Q: What does r²SCAN give for NbMo$_3$Fe$_8$ [P3m1, #156]?
A: The bulk modulus K is 199 GPa.

Task: estimate the r²SCAN+rVV10 result for Eu$_2$PI [R-3m, #166].
Answer: reflectance at 450 nm 24 %, reflectance at 550 nm 23 %, reflectance at 633 nm 21 % and reflectance at 650 nm 21 %